DFT results

RhAl3 (P63/mmc) was studied in HSE06 hybrid DFT, where its ΔH<sub>f</sub> equals -0.8 eV atom⁻¹.
tetragonal In<sub>4</sub>TaHf (P4/mmm) (under biaxial strain of +2% in the (001) plane, other dimensions fixed) was studied in MACE-MPA-0 (machine-learned potential) (remark: without LO-TO splitting), where its ω<sub>max</sub>(Γ) equals 157 cm⁻¹.
TaWMo2N4 (P-3m1) was studied in DFT-LDA, where its ΔH<sub>f</sub> equals -0.9 eV atom⁻¹.
Within r2SCANh, monoclinic SrH<sub>2</sub>PbO<sub>2</sub>BrCl (Cm) (uniaxial strain ∥ [100]: +3%, transverse dimensions constant) is found to have a computed band gap of 4.4 eV.
Within r2SCAN+rVV10, tetragonal Al<sub>5</sub>AgPd<sub>4</sub> (P4/mmm) is found to have an atomic volume of 14 Å3/atom.
Within r2SCAN meta-GGA, hexagonal LuCaNaH<sub>6</sub> (P-6) (at p = 2.5 GPa) is found to have a lowest Γ-point phonon frequency excluding acoustic modes (imaginary reported as negative) of 59.12 cm⁻¹.
monoclinic Sr<sub>3</sub>Ba<sub>3</sub>S<sub>2</sub>Se<sub>4</sub> (Cm) was studied in MACE-MPA-0+D3(BJ) (machine-learned potential), where its VRH shear modulus G equals 27.47 GPa, its Young's modulus (Voigt–Reuss–Hill average) equals 68.03 GPa, its maximum phonon frequency at Γ (simulation cell) equals 227.8 cm⁻¹, its E<sub>mix</sub> (ref. Ba<sub>3</sub>SSe<sub>2</sub> and Sr<sub>3</sub>SSe<sub>2</sub>, both P-3m1) equals 22.55 meV per atom, its Poisson's ratio ν<sub>H</sub> in the Hill approximation equals 0.238 and its v<sub>L</sub> (polycrystal) equals 4.190 km/s.
Within r2SCAN meta-GGA, trigonal Cd<sub>4</sub>Hg<sub>2</sub>SeTe<sub>5</sub> (P3m1) is found to have an atomic volume of 34 Å3/atom.
Within DFT (PBEsol), orthorhombic ordered Cd<sub>0.8</sub>Hg<sub>0.2</sub>Te (Imm2) is found to have an electron band mass of 0.03 m₀.
KNaZn2Sb2 (P-3m1) was studied in DFT-LDA (remark: doubtful: it relaxed to a cell whose proportions differ from the given one's by over 8%), where its electron band mass equals 0.06 m₀.
tetragonal CaCsP (P4/nmm) (-1% (001) biaxial strain) was studied in r2SCAN meta-GGA, where its lattice parameter a equals 5.032 Å, its cell parameter along the c axis equals 8.172 Å, its density equals 3.274 g/cm³, its nearest-neighbor distance averaged over all atoms equals 3.157 Å, its shortest bond length from P to its first coordination sphere equals 2.891 Å and its d<sub>max</sub> from P to its first coordination shell equals 2.891 Å.
Within r2SCAN meta-GGA, tetragonal BiInScO<sub>2</sub> (I4mm) (remark: doubtful: the cell and its end members may not have kept one structure) is found to have an E<sub>mix</sub> (ref. Sc<sub>2</sub>BiO<sub>2</sub> and In<sub>2</sub>BiO<sub>2</sub>, both I4/mmm) of 4.471 meV per atom.
Ag2CdGeTe4 (I-4) was studied in r2SCAN meta-GGA, where its lattice parameter a equals 6.427 Å, its cell parameter along the c axis equals 12.51 Å, its density equals 5.856 g/cm³ and its nearest-neighbor distance averaged over all atoms equals 2.692 Å.
Within vdW-DF, Cs3KAg2P2 (Pm) is found to have an electron band mass of 0.33 m₀.
Within PET-OMat-S+D3(BJ) (machine-learned potential), trigonal ordered Ga<sub>2.5</sub>Al<sub>0.5</sub>NP<sub>2</sub> (P3m1) (-1.6% (11-20) biaxial strain) is found to have an atomic volume of 17 Å3/atom.
Within HSE06 hybrid DFT, CsRbAs2F8 (C2) is found to have a computed band gap of 6.2 eV.